When a nearest-neighbor Al$_{\mathrm{Ti}}$–Mg$_{\mathrm{Ti}}$ pair in rutile TiO$_{2}$ (charge 0, spin 1/2, about C1 symmetry, nucleus: O with 1 O at 1.33 Å, 1 Al at 1.94 Å, 1 Mg at 2.29 Å and 1 Ti at 2.63 Å, 1.33 Å from the atom with the most spin) is calculated with r²SCAN on HSE06 geometries (remark: a lower, rearranged state exists), the N↑ − N↓ in the atom's Voronoi cell is 0.402 electrons. When thermal ALD of Mo on Mo(111) from MoO2I2, then H2 (doses: 10 Pa for 2 s then 100 Pa for 10 s, with 5 s purges) is calculated with a mean-field microkinetic model on RPBE//rev-vdW-DF2 (worse than guessing on published processes) (remark: this model missed its lab check; a real surface may go on oxidising; no growth of Mo; that may be false, as this functional puts deposition too far uphill), the net number of Mo atoms deposited per unit area per cycle at 100 °C is 0.00 atoms/nm², the net number of Mo atoms deposited per unit area per cycle at 200 °C is 0.00 atoms/nm², the net number of Mo atoms deposited per unit area per cycle at 300 °C is 0.027 atoms/nm² and the net number of Mo atoms deposited per unit area per cycle at 400 °C is 0.062 atoms/nm². When the 16-formula-unit anatase TiO$_{2}$ cell containing 1 substitutional La_Ti and 1 interstitial Li_i (lowest arrangement found, stress-free, space group P1, the ideal anatase cell's axes a ≤ b, single domain at 0 K and fixed strain) is calculated with r²SCAN+rVV10 with PBEsol's Born charges and ε∞ (remark: this method missed its lab check; the cell is polar, so this may be a frozen ferroelectric's response), the b-axis relative permittivity between −1 and +1 MV/cm is 50.7, the b-axis induced polarization at E = 1 MV/cm (stiffer bias polarity) is 4.38 μC/cm², the W$_{st}$ (1 MV/cm, E ∥ b, stiffer sense) is 2.18 J/cm³, the electric-field-induced polarisation under 1 MV/cm in the more polarisable sense of the b axis is 4.42 μC/cm² and the W$_{st}$ (1 MV/cm, E ∥ b, softer sense) is 2.20 J/cm³. We ran r²SCAN+rVV10 on the band of the symmetric Ru-C stretch of CH bonded to two C and Ru (mixed with the motion of the slab's own bonds; one mode per cell) at the reacting site after the step Si-H* + Ru(EtCp)(dmpd) → Si-Ru(EtCp)* + Hdmpd (dmpd = 2,4-dimethylpentadienyl) on Si(100)-(2×1), with one H on each dimer atom (1.2 nm² cell) (remark: the product may have lower forms; less sure, as it couples to atoms that were held) and found that its proportion of the band due to the named motion is 47 %. We ran r²SCAN+rVV10//rev-vdW-DF2 on the reaction EtCpH* → (EtCp)* + H* on Ni/Si-terminated NiSi(111) precovered with 1.9 (EtCp) per nm² (1.54 nm² cell, EtCpH: 1-ethylcyclopentadiene) (remark: the same calculation in rev-vdW-DF2 missed its lab check on clean surfaces' barriers; the clean surface's cell may differ in width) and found that its ΔE$_{a}$,app (covered − clean), with gas-phase reference states is 0.25 eV. When interstitial O in VSi2 [P6222] (another low site, O next to 2 Si and 1 V, 1.39 Å from the nearest ideal Si site) is calculated with r²SCAN (remark: rough, from a coarse k-mesh), the V$_{rel}$ is 10.8 Å³. When the reaction O-SiHCl2* + H2O → O-SiHCl(OH)* + HCl (co-reactant's ligand exchange; following O-H* + SiHCl3 → O-SiHCl2* + HCl; the grafted Si is bonded to one O of the surface) on hydroxylated α-Al$_{2}$O$_{3}$(0001), with 15.3 bridging OH per nm² (1.37 nm² cell) is calculated with transition-state theory on rev-vdW-DF2//r²SCAN+rVV10 (remark: r2SCAN+rVV10 missed its lab check on barriers), the log_10 k(300 °C) for barrier crossing by the adsorbed reactant (k in s⁻¹) is 7.4 and the log_10 k(400 °C) for barrier crossing by the adsorbed reactant (k in s⁻¹) is 8.1. When Ge on Ga's site next to Li on Ga's site in wurtzite GaN [P63mc] (in its lowest form at each charge) is calculated with DD-r²SCAN (remark: its two charges lie on unlike sites or axes; not checked against measurements), the donor level (+1/0) above E$_{v}$ is 0.52 eV, the dε(+1/0)/dP, referenced to the VBM is -10 meV/GPa and the pressure coefficient of the (+1/0) transition level relative to the conduction band, as depth below the CBM is 47 meV/GPa. When polar o-ZrO$_{2}$ with 6.25% of the cations replaced by La and 1.56% of the O sites left vacant as compensation ((111) film at +1% biaxial strain, one quasi-random Zr30La2O63 cell, uniform polarization reversal with oxygen crossing the cation planes, through Pbcm) is calculated with LDA (remark: the same calculation in r2SCAN+rVV10 missed its lab check; real films switch at far lower fields), the E$_{c}$,int from the path's maximum slope, forward direction is 16.7 MV/cm and the homogeneous-switching coercive field from the path's steepest slope, backward is 15.4 MV/cm. We ran PBE0-D3(BJ) on r²SCAN+rVV10 geometries on the reaction Si-H + HCl → Si-Cl + H2 of one molecule with one Si-H bond in hydrogenated amorphous Si network (H$_{12}$Si$_{108}$) in which 10% of the atoms are H (at one 1.5 Å bond picked as typical, with the attacked Si bonded to H at 1.50, Si at 2.38, Si at 2.39 and Si at 2.41 Å, and the leaving H to 1 Si) (remark: barely checked against measurements; a learned potential made the glass; some cells of the glass have a lower form; probably about 0.2 eV too low, to judge by coupled cluster on molecules) and found that its relative TS energy ΔE$_{TS}$ (w.r.t. the gas-phase reactant and guest-free glass) is 1.10 eV. We ran optB88-vdW//rev-vdW-DF2 on the reaction Ta(CH3)3Cl2* → Ta(CH3)3Cl* + Cl* on Si-terminated TaSi2(10-12) precovered with 17.7 Ta per nm² (1.53 nm² cell) (remark: the same calculation in rev-vdW-DF2 missed its lab check on clean surfaces' barriers; the surface itself rearranges; it may split as it lands; the layer has a lower arrangement that the search missed; the barrier may be far too high, as the path may not begin at the reactant's lowest pose) and found that its activation energy (E$_{a}$) relative to the adsorbed reactant state is 0.43 eV. We ran r²SCAN on F on O's site in amorphous In-Ga-Zn oxide (In:Ga:Zn = 2:3:1) (mean over sites) (remark: a learned potential made the glass; not checked against measurements; some of the neutral vacancies are shallow in r2SCAN, and may ionise in a larger cell) and found that its Fermi level, counted upwards from the conduction band minimum, at which the ion takes two electrons and parts into a neutral O vacancy and a distant ion (charge +1) is 0.60 eV.